DFT results

Within LAK with a full core hole on r2SCAN geometries, an O atom (neighbours Ga at 1.81 Å (which has 4 O), Ga at 1.84 Å (4 O), Ga at 1.90 Å (5 O)) in gallium zinc oxide (amorphous, 2 Ga per 1 Zn) (non-defective cell, melt-quench realization 1, spectrum broadened by 1 eV, photon energies calibrated using the experimental ZnO peak) (remark: such values missed their lab check; a learned potential made the glass) is found to have an oxygen K-edge XAS onset (0.25 Mb cross-section threshold) of 533.29 eV, a spectral centroid E_c of the oxygen K-edge absorption in the range 528 to 548 eV of 538.95 eV, a X-ray absorption peak energy E_p (O K edge, 1st of 3 peaks) of 535.2 eV, an O K-edge XAS peak position (peak 2 of 3) of 537.9 eV and an O K-edge XANES peak position (peak 3 of 3) of 543.8 eV. the formation of Hf(SiF₂I)I₃ from HfI₄ and SiF₂ via gas-phase insertion was studied in collision-limit rate theory on PW6B95-D3(BJ)//ωB97X-D3(BJ) (remark: the same calculation in ωB97M-V missed its lab check on rates; no saddle was found, and the real rate may be far lower; may be far slower at low pressure; the bond is only partly broken in the product), where its base-10 logarithm of an upper limit to the limiting high-pressure rate constant k_∞ in cm³ molecule⁻¹ s⁻¹ at 100 °C equals -9.6, its base-10 logarithm of an upper limit to the limiting high-pressure rate constant k_∞ in cm³ molecule⁻¹ s⁻¹ at 200 °C equals -9.6, its base-10 logarithm of an upper limit to the limiting high-pressure rate constant k_∞ in cm³ molecule⁻¹ s⁻¹ at 300 °C equals -9.9 and its base-10 logarithm of an upper limit to the limiting high-pressure rate constant k_∞ in cm³ molecule⁻¹ s⁻¹ at 400 °C equals -10.3. an orthorhombic (Pca2_1) Hf₀.₅Zr₀.₅O₂(001) ferroelectric capacitor with W(110) electrodes at zero bias (8 cation planes thick, ordered alloy, bcc W strained to fit the film, abrupt single-domain model, polarization counted from cubic fluorite, with Sr in place of all the outermost cations and 1 O removed for each outermost cation at its top interface, polarized toward the top interface) was studied in r2SCAN+rVV10 (remark: not checked against measurements; the film became distorted at an interface), where its P_⊥ (E = 0, mid-film structure, vs. cubic fluorite) equals 65.6 μC/cm2, its electric displacement at the centre of the film equals 67.3 μC/cm2, its through-thickness strain in the middle of the film relative to bulk strained to the same in-plane lattice equals -1.1 % and its mean bulk cation–anion polar displacement along the out-of-plane direction equals 0.29 Å. substitutional P_Si at the coincidence-site interface of C54-structure TiSi₂(001) with TiN(111) terminated by N (area per solute 1.38 nm², commensurate at 7:19 surface cells, twist angle of 4.2°, in-plane strains of -3.1% and -3.6% in TiN, lattice axes labelled a < b < c) was studied in RPBE (remark: the same calculation in r2SCAN missed its lab check; an idealized interface, with no sites tried inside the TiN; may depend strongly on the coverage; the host has moments that may be an artifact; the conductor would break within itself first; the fracture surfaces are metastable), where its Rice-Wang change in work of separation per solute atom, solute on the TiSi₂ fracture surface (negative if embrittling) equals -1.00 eV. A Ca atom occupying a W lattice site (Ca_W) in WC (P6̄m2, no. 187) (chemical potentials bounded by the elemental phases or spontaneous vacancy formation, competing compounds not considered) was studied in RPBE on r2SCAN geometries (remark: not checked against measurements; may not be converged with the cell's size), where its dissolution energy of Ca from bulk Ca (W-rich) equals 5.80 eV and its dissolution energy of Ca from bulk Ca (C-rich) equals 5.39 eV. Within r2SCAN, Eu-substituted m-phase ZrO₂ (P21/c) with a Eu cation fraction of 6.25% and a compensating O-vacancy fraction of 1.56% (fully relaxed, single Zr₃₀Eu₂O₆₃ SQS) (remark: not checked against measurements) is found to have a mean optical dielectric constant of 4.77. Within ωB97M-V//r2SCAN+rVV10, the reaction GaCl3* + N2H4(g) → GaCl3(N2H4)* at a top Ga atom (originally bonded to 3 O) on bare β-Ga2O3(010) (1.37 nm² cell) (remark: not checked against measurements; a state may be metastable; the surface is metastable, as it has a lower form) is found to have a reaction energy of ligand uptake of -1.57 eV. missing oxygen atom in amorphous In-W oxide with an In-to-W atomic ratio of 5:1 was studied in HISS (remark: a learned potential made the glass; not checked against measurements; single trapped electrons weren't searched, and may be lower in hybrids; leaves out sites that trap nothing; at some sites another trap is over 1 eV lower), where its spread (1σ) of the +2/0 defect transition level over sites equals 0.52 eV, its site-to-site standard deviation of the +2/0 thermodynamic transition level, allowing any energy-lowering hop in each charge state equals 0.50 eV and its inter-site standard deviation of the ε(+2/0) transition level, same-site charge states equals 0.50 eV. Within r2SCAN molecular dynamics, one impact of a neutral 25 eV H atom on uncovered amorphous Al₂O₃ surface (perpendicular incidence, aimed at a spot 0.1 Å from the uppermost Al, trajectory missing an Al 0.5 Å below the top by 0.10 Å and an O at the top by 1.69 Å, substrate temperature 0 K) (remark: not checked against measurements; one trajectory, not a mean; a learned potential made the glass) is found to have an exit energy of the reflected H of 21.91 eV, an energy ratio E_1/E_0 of the scattered H projectile of 87.6 %, an outgoing angle of the reflected hydrogen atom with respect to the surface normal of 22 degrees and a θ_scat of reflected H (measured from the incident direction) of 158 degrees. Within rev-vdW-DF2, a 5-atom Re cluster on the bare GaN(101̄0) surface (before reaction with the surface) (remark: the same calculation in r2SCAN+rVV10 missed its lab check; a larger cell may hold a lower, longer shape) is found to have an energy change on going from the flat-lying to the heaped or upright form of 0.19 eV. Within PBEsol ΔSCF on r2SCAN+rVV10 geometries, a Ta atom (bonded to 5 Cl, and to 3 W of the surface) of intact adsorbed TaCl5 on bare W(110) (coverage 0.88 per nm²) (remark: not checked against measurements; partly dissociated, with a bond stretched by over 18%; at best metastable, as a reacted form is lower; less sure for a transition metal in a compound) is found to have an E_B(Ta 4f7/2) + Φ(adsorbate-free surface) − E_B(Ta 4f7/2 of Ta bonded to 5 Cl in gas-phase TaCl₅) of -4.71 eV. The reaction P(SiH3)3(g) + Cl* → P(SiH3)2* + SiH3Cl(g) (exchange with a surface group; the two bonds swap partners) at a surface Si atom on Cl-covered Si(001)-2×1 (2.36 nm² cell) was studied in r2SCAN+rVV10, where its ZPE(TS) − ZPE(adsorbed reactants) equals 0.07 eV, its ZPE correction to the TS energy (relative to separated reactants) equals 0.07 eV, its ΔZPE_ads (pre-reaction state) equals 0.01 eV and its ZPE contribution to ΔE_rxn (separated products relative to separated reactants) equals 0.04 eV. Within r2SCAN on HSE06 geometries, an Ag atom occupying a Ge lattice site (Ag_Ge) in argutite (GeO₂) (charge -1, spin 1, about D2h symmetry, nucleus: Ge with 6 O at 1.84 to 1.92 Å, 3.44 Å from the atom with the most spin, mean of 4 alike) (remark: the isotropic part lacks core polarization) is found to have an a_iso(⁷³Ge) of 0.07 MHz and a b(⁷³Ge) (hyperfine tensor with A∥ = a + 2b) of -0.12 MHz. O interstitial near the amorphous SiO₂/amorphous InGaZnO₄ interface (InGaZnO₄ (amorphous), 5.7 Å in from interface 1, first coordination shell 1 In + 1 O + 1 Zn at defect charge +2 vs. 2 Ga + 1 In + 1 Zn at -2) was studied in HISS (remark: one site in one model; a metastable level in HSE06; not converged with the cell's size; an unsure charge correction; its depth differs with its charge; the same calculation in HSE06 missed its lab check), where its E(+2/+1) − E_V, with E_V of amorphous InGaZnO₄ equals 2.02 eV. Within rev-vdW-DF2, HI on Al/Ir-terminated IrAl(110) with 4.9 preadsorbed I atoms/nm² (slab cell with a surface area of 1.02 nm²) (remark: this method missed its lab check on clean surfaces) is found to have an energy of adsorption (negative = exothermic) of -0.55 eV and a change in adsorption energy relative to the clean surface (positive = weaker binding) of 0.07 eV. A C atom (bonded to 2 H, and to 3 Mo of the surface) of intact adsorbed CH2 on clean (110) surface of molybdenum (areal coverage of 0.89 per square nanometer) was studied in PBEsol ΔSCF on r2SCAN+rVV10 geometries (remark: not checked against measurements), where its E_B(C 1s) + Φ(adsorbate-free surface) − E_B(C 1s of C bonded to 4 H in gas-phase CH₄) equals -2.51 eV. anatase-phase TiO₂ in which 1 Bi and 1 Ta replace Ti atoms in a cell of 16 formula units (most stable of the configurations tested, unstressed, P1 space group, axes in the ideal anatase setting with a ≤ b) was studied in LDA (remark: not checked against measurements; includes local shifts around the defects), where its mean Ti polar displacement along the a axis equals 0.003 Å, its average Ti polar off-centering along b equals 0.004 Å and its mean Ti polar displacement ⟨u_c⟩ equals 0.029 Å. A Si atom (bonded to 4 Si at 2.36 to 2.63 Å; 2.1 Å from the defect's centre; 3.4 Å into the Si from the interface) at a Si vacancy (charge -1; spin moment 1 μB; 2.1 Å into the Si from the interface) in a stack of SiO₂/Si(001) under 1.5% biaxial tension was studied in HSE06 ΔSCF (remark: atoms' shifts narrowly missed their lab check; one small model of the interface; the mean of any spin-split line; atoms move off their sites; the frozen core made Si's shifts 12% too large in test molecules), where its silicon 2p core-electron binding energy relative to its average inside the Si with the defect absent equals -0.89 eV. Within LC-ωPBE-D3(BJ)/SMD//B3LYP-D4, the reaction of the OH⁻ anion with Ti(OH)F₂–OTi(OH)₃ (model compound for TiO₂) that cleaves the Ti–O linkage in water (reactants plus 3 explicit H2O, etchant conc. 1 M, hydrolysis route) (remark: this method missed its lab check; includes the metal's uptake of water; the metal may hold too few waters; forms with a further bridge, which can be much lower, were left out) is found to have a Gibbs free energy of the reactant complex relative to the separated reactants at 25 °C of -69.3 kJ mol⁻¹, a Gibbs free energy of activation for Ti–O bond cleavage at 25 °C relative to the separated reactants of -32.9 kJ mol⁻¹ and a ΔG of the product complex vs. separated reactants (25 °C) of -36.4 kJ mol⁻¹. Within HSE06, the Ca-Nb pair (Ca_Hf–Nb_Hf) in monoclinic HfO₂ (P2₁/c, no. 14) (charge 0, spin 1/2, about C1 symmetry, nucleus: O with 3 Hf at 2.04 to 2.19 Å, 2.79 Å from the atom with the most spin) (remark: this charge is never the stable one; the sign means little, as η is near 1) is found to have a ¹⁷O NQCC of 1.38 MHz and a η of 0.98. Within PBEsol ΔSCF on r2SCAN geometries, a vacancy of Se next to a vacancy of Zn in zinc-blende ZnSe (F-43m) (charge -2, atom: Zn with 3 Se at 2.55 to 2.61 Å and 2 Zn at 2.89 Å, 1.8 Å from the defect) (remark: such values missed their lab check, which had only other elements) is found to have a Zn 2p BE shift vs. pristine crystal of -0.55 eV. The Be-vacancy pair (Be_Al–V_N) in w-AlN (spin magnetic moments of 0 and 1 μB in charge states +2 and +1, respectively) was studied in HSE06, where its ΔQ in the one-dimensional configuration coordinate diagram (+2/+1) equals 3.02 amu^½ Å and its largest atomic displacement between the +2 and +1 charge states equals 0.38 Å. The ligand transfer O* + POCl3 → O-POCl2* + Cl*, which hands Cl to a top Mg atom (originally bonded to 5 O) on MgO (100) surface, no adsorbates (1.41 nm² slab cell) was studied in rev-vdW-DF2//r2SCAN+rVV10 (remark: not checked against measurements), where its reaction energy relative to the separated reactants equals -1.39 eV. Within LAK on r2SCAN geometries, an O atom (bonded to 1 Ga and 2 Zn; to 1 Ga and 3 Zn without the defect; 2.90 Å from the defect) at an O vacancy with one H 3.6 Å away (charge -1; as H on metal; the missing O was bonded to 2 In and 2 Zn; the metals nearest to the vacant site are In at 1.8 Å, In at 2.1 Å, Zn at 2.3 Å, Zn at 2.4 Å and In at 3.5 Å) in amorphous In-Ga-Zn-O (In:Ga:Zn = 1:1:4) (remark: such values missed their lab check; a learned potential made the glass; it may ionize in a larger cell; metals trap two of the electrons, and in HSE06 such forms are almost never as stable as charge +1; the sign means little, as η is near 1) is found to have a ¹⁷O quadrupolar coupling constant C_Q of 3.86 MHz. Feᵢ migration in cubic Y₂O₃ (Ia3̄, no. 206) (path: the lowest for long-range travel, charge 0) was studied in PBEsol (remark: a rival form or path lies close; not checked against measurements), where its volume of migration, defined as +∂E_m/∂p equals 2.3 Å³. The Al vacancy at the As-core 30° Shockley partial in AlAs (F4̄3m, no. 216) (Burgers vector 1/6⟨112⟩, line along ⟨110⟩, glide plane (111), core structure: glide set, with its core atoms paired along the line, one defect per 16.1 Å of line) was studied in r2SCAN (remark: this method missed its lab check in Si; includes the potential of a charged line, which depends on the cell), where its dislocation binding energy of the defect with charge -2, positive if attractive equals 1.28 eV, its dislocation binding energy of the defect with charge +1, positive if attractive equals 1.54 eV, its dislocation binding energy of the defect with charge -1, positive if attractive equals 1.22 eV and its dislocation binding energy of the defect with charge -3, positive if attractive equals 1.21 eV. fluorine incorporated in place of oxygen in an amorphous InGaZnO₄ network quenched at 270 kelvin per picosecond (O site, original bond lengths 1.84 Å (Ga), 2.05 Å (Zn), 2.14 Å (In), 2.18 Å (Zn)) was studied in HSE06 (relaxed in HSE06) (remark: a learned potential made the glass; not checked against measurements; one site in one model), where its Fermi level, counted upwards from the conduction band minimum, at which the ion takes two electrons and parts into a neutral O vacancy and a distant ion (charge +1) equals 0.34 eV. Within r2SCAN+rVV10, a loss peak (mostly the symmetric C-H stretch of CH3 bonded to O) in the infrared difference spectrum (after less before, reacting groups only, field normal to the surface, 20 cm-1 line width) of the step O-Hf(OMe)3* + H2S → O-Hf(OMe)2(SH)* + MeOH (earlier: Hf(OMe)4 monomer binds at O-H and loses OMe as MeOH) on α-cristobalite SiO₂(101) surface with 4.9 single silanol groups per nm² (1.6 nm² per periodic cell) (remark: such values missed their lab check in r2SCAN+rVV10; the product may have lower forms) is found to have a harmonic vibrational frequency of 2988 cm⁻¹. Within HSE06 on r2SCAN geometries, an O atom (bonded to 3 Ga; 3.51 Å from the defect) at interstitial H (charge -1; as H on metal; nearest metals Ga at 1.5 Å, Ga at 2.5 Å, Ga at 3.0 Å, Ga at 3.1 Å and Ga at 3.3 Å) in indium gallium oxide (amorphous, 1 In per 2 Ga) (remark: such values missed their lab check; a learned potential made the glass; usually not the lowest form at this charge) is found to have a ¹⁷O quadrupolar coupling constant C_Q of 5.77 MHz. Rh on Nb's site in NbB2 (P6/mmm) was studied in r2SCAN, where its Rh Bader charge equals -0.10 e, its Rh site moment, m(Rh) equals 0 Bohr magnetons, its V_rel equals 1.4 Å³ and its minimum Rh-B distance equals 2.17 Å. An ordered monolayer of the carboxylic acid C7H5F9O2 (R-COOH → RCOO* + ½ H2, R = 1H,1H,2H,2H-perfluorohexyl) on clean (110) facet of RuAl (grafting density 3.19 molecules/nm², 2 per simulation cell) was studied in optB88-vdW on rev-vdW-DF2 geometries (remark: not checked against measurements; r2SCAN+rVV10's magnetism here may be an artefact), where its energy of reaction per attached molecule starting from the unfunctionalised substrate and the gas (negative if downhill) equals -2.01 eV. Within HSE06 on r2SCAN geometries, a Ga atom (bonded to 4 O at 1.81 to 1.91 Å) in amorphous In-Ga-Zn-O (In:Ga:Zn = 1:2:1) (defect-free, melt-quenched sample 5) (remark: such values missed their lab check; a learned potential made the glass) is found to have a ⁷¹Ga quadrupole coupling constant (C_Q) of 12.6 MHz.